Calculated properties

Crystal; System; Theory; Remark; Bond dissociation energy at 298 K (as an enthalpy) [kJ/mol]
gas-phase reaction Cu(nacnac) → Cu + nacnac; nacnac: N,N'-dimethyl-2,4-pentanediiminato; CCSD(T)//PBE0-D3(BJ); "not checked against measurements; the program warned about an electronic state"; 380.8